compound, space group, method, result
hexagonal Hf3Rh2Sn3, P-62m, DFT-r2SCAN, Hf 5d projected DOS at the Fermi level (states/eV per Hf atom) 0.62; Rh 4d projected DOS at the Fermi level (states/eV per Rh atom) 0.44; Sn 5s projected DOS at the Fermi level (states/eV per Sn atom) 0.041; Sn 5p projected DOS at the Fermi level (states/eV per Sn atom) 0.20
tetragonal B4Re4Y, P4_2/nmc, DFT-r2SCAN, Y 4d projected DOS at the Fermi level (states/eV per Y atom) 0.64; Re 5d projected DOS at the Fermi level (states/eV per Re atom) 0.99; B 2p projected DOS at the Fermi level (states/eV per B atom) 0.15